DFT results

We ran r2SCAN+rVV10//rev-vdW-DF2 on the reaction Ir(cod)(Cp)* → Ir(Cp)* + cod* on Ir(211) (cod: 1,5-cyclooctadiene) (remark: the same calculation in rev-vdW-DF2 missed its lab check; a lower path, on which other bonds change too, may exist; only an estimate, as no saddle converged) and found that its activation barrier relative to the adsorbed reactant is 4.16 eV and its apparent activation barrier, referenced to the gas-phase reactant is 1.54 eV. We ran r2SCAN+rVV10//rev-vdW-DF2 on Al(CH3CH(CH2)CH3)* dissociating to Al* + CH3CH(CH2)CH3* on Al3Sc(111) terminated by both Al and Sc (remark: the same calculation in rev-vdW-DF2 missed its lab check) and found that its activation barrier relative to the adsorbed reactant is 1.37 eV. When breakdown of CH3OH already adsorbed on Al-terminated θ-CuAl2(001) into co-products CH3* and OH* is calculated with RPBE//rev-vdW-DF2, the activation barrier relative to the adsorbed reactant is 1.03 eV and the apparent activation barrier, referenced to the gas-phase reactant is 0.69 eV. When the reaction HF* → F* + H* on Mo(110) precovered with 7.1 F per nm² (1.12 nm² cell) is calculated with RPBE//rev-vdW-DF2 (remark: the layer rearranges into a higher form than its reference, and a lower one may exist; an adsorbed state may be short-lived; the reactant is unbound in this method, so this means little), the activation barrier relative to the adsorbed reactant is 0.57 eV. When the reaction Ru(C2H5)Cl(CO)3* → Ru(C2H4)Cl(CO)3* + H* on Ru(0001) is calculated with optB88-vdW//rev-vdW-DF2 (remark: the same calculation in rev-vdW-DF2 missed its lab check; a ligand is bound by another atom than usual; further bonds break past the saddle), the activation barrier relative to the adsorbed reactant is 1.17 eV. We ran r2SCAN+rVV10//rev-vdW-DF2 on the elementary step COH* → OH* + C* on IrAl(110) with mixed Al/Ir termination (remark: the same calculation in rev-vdW-DF2 missed its lab check) and found that its activation barrier relative to the adsorbed reactant is 1.10 eV. We ran r2SCAN+rVV10//rev-vdW-DF2 on the reaction Mo(N(CH3)2)2(NH)* → Mo(HN(CH3)2)(N(CH3)2)N* on Mo/N-terminated β-Mo2N(001) (remark: the same calculation in rev-vdW-DF2 missed its lab check) and found that its activation barrier relative to the adsorbed reactant is 1.68 eV. We ran optB88-vdW//rev-vdW-DF2 on SiCH3* dissociation to CH3* + Si* at the Si-terminated NiSi2(111) surface (remark: the same calculation in rev-vdW-DF2 missed its lab check) and found that its activation barrier relative to the adsorbed reactant is 1.01 eV. When the dissociation of adsorbed AlCl into adsorbed Al and Cl on Rh(111) is calculated with optB88-vdW//rev-vdW-DF2 (remark: the same calculation in rev-vdW-DF2 missed its lab check), the activation barrier relative to the adsorbed reactant is 0.97 eV and the apparent activation barrier, referenced to the gas-phase reactant is -2.32 eV. When the reaction CH3N(C)CH2CH2NC* → CH3N(C)CH2CHNC* + H* on Al/Co-terminated CoAl(110) is calculated with rev-vdW-DF2 (remark: this method missed its lab check), the activation barrier relative to the adsorbed reactant is 1.34 eV. We ran rev-vdW-DF2 on the reaction SiFI2* → SiI2* + F* on Si-terminated PtSi(011) (axes b < a < c) (remark: this method missed its lab check) and found that its activation barrier relative to the adsorbed reactant is 0.57 eV. When cleavage of nitrogen from surface-bound CCN, with C2 and N both staying adsorbed, on Mo3Si(110) terminated by silicon is calculated with rev-vdW-DF2 (remark: this method missed its lab check), the activation barrier relative to the adsorbed reactant is 1.01 eV. When the reaction C2* → 2 C* on Si-terminated C54-TiSi2(111) is calculated with r2SCAN+rVV10//rev-vdW-DF2 (remark: the same calculation in rev-vdW-DF2 missed its lab check), the activation barrier relative to the adsorbed reactant is 1.04 eV. We ran r2SCAN+rVV10//rev-vdW-DF2 on the dissociation of adsorbed SiH into adsorbed H and Si on Ni(111) (remark: the same calculation in rev-vdW-DF2 missed its lab check; the saddle is mainly another motion than the bond's breaking) and found that its activation barrier relative to the adsorbed reactant is 0.59 eV. We ran optB88-vdW//rev-vdW-DF2 on the reaction SiN(CH3)2* → N(CH3)2* + Si* on Si-terminated IrSi(011) (axes b < a < c) (remark: the same calculation in rev-vdW-DF2 missed its lab check) and found that its activation barrier relative to the adsorbed reactant is 0.25 eV. When cleavage of Al(C2H5)2Cl* into Al(C2H5)Cl* and C2H5* on γ-TiAl(110) terminated by Al is calculated with r2SCAN+rVV10//rev-vdW-DF2 (remark: the same calculation in rev-vdW-DF2 missed its lab check; the slab's lower magnetic state isn't used), the activation barrier relative to the adsorbed reactant is 0.10 eV and the apparent activation barrier, referenced to the gas-phase reactant is -1.57 eV. When CH3C(CH3)O(ads) → CH3CCH3(ads) + O(ads) on the W(110) surface is calculated with optB88-vdW//rev-vdW-DF2 (remark: the same calculation in rev-vdW-DF2 missed its lab check), the activation barrier relative to the adsorbed reactant is 0.18 eV and the apparent activation barrier, referenced to the gas-phase reactant is -1.78 eV. When cleavage of hydrogen from surface-bound CH3C, with CH2C and H both staying adsorbed, on Al3Ti(110) terminated by aluminum is calculated with optB88-vdW//rev-vdW-DF2 (remark: the same calculation in rev-vdW-DF2 missed its lab check), the activation barrier relative to the adsorbed reactant is 0.70 eV. We ran r2SCAN+rVV10//rev-vdW-DF2 on loss of one I from SiI3OC(CH3)(CHC(CH3)(O))* to form SiI2OC(CH3)(CHC(CH3)(O))* and I* on Si-terminated CoSi2(111) (remark: the same calculation in rev-vdW-DF2 missed its lab check; a lower, chelated state may have been missed) and found that its activation barrier relative to the adsorbed reactant is 0.40 eV. We ran r2SCAN+rVV10//rev-vdW-DF2 on the dissociation of adsorbed Ta(CH3)2(NH3)Cl2 to adsorbed Ta(CH3)2Cl2 and NH3 on N-terminated ε-TaN(10-11) (remark: the same calculation in rev-vdW-DF2 missed its lab check; a stray imaginary mode, so a lower structure may lie near) and found that its activation barrier relative to the adsorbed reactant is 0.93 eV. When the reaction CH3NH2* → CH3NH* + H* on Si-terminated tetragonal MoSi2(112) is calculated with r2SCAN+rVV10//rev-vdW-DF2 (remark: the same calculation in rev-vdW-DF2 missed its lab check), the activation barrier relative to the adsorbed reactant is 0.99 eV and the apparent activation barrier, referenced to the gas-phase reactant is -0.42 eV. When the reaction CH* → C* + H* on Ni/Si-terminated NiSi(010) (axes b < a < c) is calculated with optB88-vdW//rev-vdW-DF2 (remark: the same calculation in rev-vdW-DF2 missed its lab check), the activation barrier relative to the adsorbed reactant is 1.04 eV. We ran r2SCAN+rVV10//rev-vdW-DF2 on Al(CH2CHCH2)Cl2* → Al(CH2CHCH2)Cl* + Cl* on Al/Rh-terminated RhAl(110) (remark: the same calculation in rev-vdW-DF2 missed its lab check) and found that its activation barrier relative to the adsorbed reactant is 0.20 eV and its apparent activation barrier, referenced to the gas-phase reactant is -2.67 eV. We ran optB88-vdW//rev-vdW-DF2 on cleavage of hydrogen from surface-bound CH2C(CH2)N, with CH2C(CH)N and H both staying adsorbed, on TaSi2(10-12) terminated by silicon (remark: the same calculation in rev-vdW-DF2 missed its lab check; the surface itself rearranges) and found that its activation barrier relative to the adsorbed reactant is 0.93 eV.